Q: What does binary-encounter-Bethe (BEB) theory on G0W0 levels//ωB97X-D3(BJ) give for gaseous CuClBr (name: bromochlorocopper) (remark: not checked against measurements)?
A: The maximum total ionisation cross section by electron impact is 10.1 Å² and the electron energy E_max at peak ionization cross section is 79 eV.

Q: What does binary-encounter-Bethe (BEB) theory on G0W0 levels//ωB97X-D3(BJ) give for gaseous MoO(Me-amd)2 (name: bis(N,N'-dimethylacetamidinato)oxomolybdenum) (remark: not checked against measurements)?
A: The maximum total ionisation cross section by electron impact is 40.2 Å² and the electron energy E_max at peak ionization cross section is 74 eV.

Task: estimate the binary-encounter-Bethe (BEB) theory on Hartree-Fock orbitals with an ωB97M-V threshold result for gaseous In(OSiH3) (name: (siloxo)indium) (remark: this method missed its lab check).
Answer: maximum total ionisation cross section by electron impact 9.44 Å²

Task: estimate the binary-encounter-Bethe (BEB) theory on G0W0 levels//ωB97X-D3(BJ) result for gaseous Ta(OEt) (name: ethoxotantalum) (remark: not checked against measurements).
Answer: maximum total ionisation cross section by electron impact 15.0 Å² and electron energy E_max at peak ionization cross section 62 eV

Q: What does binary-encounter-Bethe (BEB) theory on G0W0 levels//ωB97X-D3(BJ) give for gaseous LaCl3(C2H4) (name: trichloro(ethylene)lanthanum) (remark: not checked against measurements)?
A: The maximum total ionisation cross section by electron impact is 21.2 Å² and the electron energy E_max at peak ionization cross section is 68 eV.

Task: estimate the binary-encounter-Bethe (BEB) theory on Hartree-Fock orbitals with an ωB97M-V threshold result for gaseous AsO(OH) (name: hydroxooxoarsenic) (remark: this method missed its lab check).
Answer: maximum total ionisation cross section by electron impact 6.22 Å²

Q: What does binary-encounter-Bethe (BEB) theory on Hartree-Fock orbitals with an ωB97M-V threshold give for gaseous Ga(NEtMe)3 (name: tris(ethylmethylamido)gallium) (remark: this method missed its lab check)?
A: The maximum total ionisation cross section by electron impact is 33.4 Å².

Task: estimate the binary-encounter-Bethe (BEB) theory on G0W0 levels//ωB97X-D3(BJ) result for gaseous RuF2 (name: ruthenium difluoride) (remark: not checked against measurements).
Answer: maximum total ionisation cross section by electron impact 7.77 Å² and electron energy E_max at peak ionization cross section 100 eV

Q: What does binary-encounter-Bethe (BEB) theory on G0W0 levels//ωB97X-D3(BJ) give for gaseous Mo(C2H4)(CO) (name: carbonyl(ethylene)molybdenum) (remark: not checked against measurements; a ground state's spin is unsure)?
A: The maximum total ionisation cross section by electron impact is 16.6 Å² and the electron energy E_max at peak ionization cross section is 68 eV.

Q: What does binary-encounter-Bethe (BEB) theory on G0W0 levels//ωB97X-D3(BJ) give for gaseous Cr(CO)4(PF3) (name: tetracarbonyl(trifluorophosphine)chromium) (remark: not checked against measurements)?
A: The maximum total ionisation cross section by electron impact is 22.0 Å² and the electron energy E_max at peak ionization cross section is 98 eV.

Q: What does binary-encounter-Bethe (BEB) theory on G0W0 levels//ωB97X-D3(BJ) give for gaseous GaFI2 (name: fluorodiiodogallium) (remark: this method missed its lab check)?
A: The maximum total ionisation cross section by electron impact is 13.8 Å².

Task: estimate the binary-encounter-Bethe (BEB) theory on Hartree-Fock orbitals with an ωB97M-V threshold result for gaseous ScPhCl2 (name: dichloro(phenyl)scandium) (remark: not checked against measurements).
Answer: maximum total ionisation cross section by electron impact 21.2 Å² and electron energy E_max at peak ionization cross section 72 eV

Q: What does binary-encounter-Bethe (BEB) theory on G0W0 levels//ωB97X-D3(BJ) give for gaseous Pd(OH)(Me-amd) (name: (N,N'-dimethylacetamidinato)(hydroxo)palladium) (remark: not checked against measurements)?
A: The maximum total ionisation cross section by electron impact is 24.8 Å² and the electron energy E_max at peak ionization cross section is 78 eV.

Task: estimate the binary-encounter-Bethe (BEB) theory on G0W0 levels//ωB97X-D3(BJ) result for gaseous HfI(NMe2)2 (name: bis(dimethylamido)iodohafnium) (remark: not checked against measurements).
Answer: maximum total ionisation cross section by electron impact 28.3 Å² and electron energy E_max at peak ionization cross section 66 eV

Task: estimate the binary-encounter-Bethe (BEB) theory on G0W0 levels//ωB97X-D3(BJ) result for gaseous SiMe3(OAc) (name: (acetato)trimethylsilane) (remark: this method missed its lab check).
Answer: maximum total ionisation cross section by electron impact 20.5 Å²

Q: What does binary-encounter-Bethe (BEB) theory on Hartree-Fock orbitals with an ωB97M-V threshold give for gaseous B(CF3)2 (name: bis(trifluoromethyl)boron) (remark: this method missed its lab check)?
A: The maximum total ionisation cross section by electron impact is 9.61 Å².

Task: estimate the binary-encounter-Bethe (BEB) theory on G0W0 levels//ωB97X-D3(BJ) result for gaseous Hf(NCO) (name: (isocyanato)hafnium) (remark: not checked against measurements).
Answer: maximum total ionisation cross section by electron impact 11.0 Å² and electron energy E_max at peak ionization cross section 64 eV

Q: What does binary-encounter-Bethe (BEB) theory on G0W0 levels//ωB97X-D3(BJ) give for gaseous CaBr2 (name: calcium dibromide) (remark: this method missed its lab check)?
A: The maximum total ionisation cross section by electron impact is 12.8 Å².

Q: What does binary-encounter-Bethe (BEB) theory on G0W0 levels//ωB97X-D3(BJ) give for gaseous IrCp(CO)(thf) (name: carbonyl(cyclopentadienyl)(tetrahydrofuran)iridium) (remark: not checked against measurements)?
A: The maximum total ionisation cross section by electron impact is 37.3 Å² and the electron energy E_max at peak ionization cross section is 73 eV.

Q: What does binary-encounter-Bethe (BEB) theory on G0W0 levels//ωB97X-D3(BJ) give for gaseous SiMe3(iPr) (name: isopropyltrimethylsilane) (remark: this method missed its lab check)?
A: The maximum total ionisation cross section by electron impact is 22.4 Å².

Q: What does binary-encounter-Bethe (BEB) theory on G0W0 levels//ωB97X-D3(BJ) give for gaseous IrS (name: iridium monosulfide) (remark: not checked against measurements)?
A: The maximum total ionisation cross section by electron impact is 11.1 Å² and the electron energy E_max at peak ionization cross section is 64 eV.

Task: estimate the binary-encounter-Bethe (BEB) theory on G0W0 levels//ωB97X-D3(BJ) result for gaseous IrMeCl (name: chloro(methyl)iridium) (remark: not checked against measurements; a ground state's spin is unsure).
Answer: maximum total ionisation cross section by electron impact 14.1 Å² and electron energy E_max at peak ionization cross section 68 eV

Task: estimate the binary-encounter-Bethe (BEB) theory on G0W0 levels//ωB97X-D3(BJ) result for gaseous BMeBr2 (name: dibromo(methyl)borane) (remark: this method missed its lab check).
Answer: maximum total ionisation cross section by electron impact 13.4 Å²

Q: What does binary-encounter-Bethe (BEB) theory on G0W0 levels//ωB97X-D3(BJ) give for gaseous SiPh(OMe)3 (name: trimethoxy(phenyl)silane) (remark: this method missed its lab check)?
A: The maximum total ionisation cross section by electron impact is 31.1 Å².